Calculated properties

Compound, System, Method, Remark, Result
bare copper(111), "reaction Ru(tmm)(CO)3 → Ru(tmm)(CO)2* + CO* (Ru(tmm)(CO)3 = tricarbonyl(trimethylenemethane)ruthenium) at a full inhibitor layer of isopropanol (bound by iPrOH → C3H7O* + ½ H2; 3.4 per nm²), 1.48 nm² slab cell, gas phase at 10 Pa", transition-state theory on optB88-vdW//r2SCAN+rVV10, "not checked against measurements; from a constrained structure, not a true saddle; the inhibitors move aside, over an unknown barrier; the product can fall back, so it assumes a further step that takes 1 s; the top may be a constrained point on the way into the layer; with estimated vibrations", "log10 of the site-normalised net rate (s⁻¹) at 150 °C, parallel reactions not considered -22.0; log10 of the site-normalised net rate (s⁻¹) at 250 °C, parallel reactions not considered -20.3; log10 of the site-normalised net rate (s⁻¹) at 350 °C, parallel reactions not considered -19.1"
pristine (100) surface of TiN, "reaction Mo(CO)6 → Mo(CO)5* + CO* at a full inhibitor layer of 1-octanethiol (bound by OctSH → C8H17S* + ½ H2; 5.6 per nm²), 1.78 nm² slab cell, gas phase at 10 Pa", transition-state theory on optB88-vdW//r2SCAN+rVV10, "not checked against measurements; from a constrained structure, not a true saddle; other bonds change too; with estimated vibrations", "Arrhenius activation energy at 250 °C, relative to the adsorbed state 8.77 eV; log10 of the forward rate constant from the adsorbed state (s⁻¹) at 250 °C -73.9; log10 of the reaction probability at 250 °C -87.3"
bare tungsten(110), "reaction MoO2Br2 → MoO2Br* + Br* at a full inhibitor layer of (dimethylamino)trimethylsilane (bound by SiMe3(NMe2) → SiC5H14N* + ½ H2; 2.0 per nm²), simulation cell cross-section 1.48 nm²", r2SCAN+rVV10, -, length of the reacting Mo–Br bond in the transition-state structure 3.12 Å; length of the reacting Mo–W bond in the transition-state structure 2.91 Å; length of the reacting Br–W bond in the transition-state structure 2.69 Å
"amorphous MoO₃ with an OH density of 4.1 nm⁻², as a model of native Mo oxide", "reaction O-H* + Ru(EtCp)2 → O-Ru(EtCp)* + EtCpH (Ru(EtCp)2 = bis(ethylcyclopentadienyl)ruthenium) at a full inhibitor layer of pyridine (bound by pyridine → C5H4N* + H*; 2.0 per nm²), less one molecule per cell,, 1.46 nm² slab cell, gas phase at 10 Pa", transition-state theory on rev-vdW-DF2//r2SCAN+rVV10, "not checked against measurements; a structure isn't fully relaxed; from a constrained structure, not a true saddle; one patch of a glass that a learned potential made; with estimated vibrations", "log10 of the site-normalised net rate (s⁻¹) at 150 °C, parallel reactions not considered -9.1; log10 of the site-normalised net rate (s⁻¹) at 250 °C, parallel reactions not considered -6.5; log10 of the site-normalised net rate (s⁻¹) at 350 °C, parallel reactions not considered -4.8"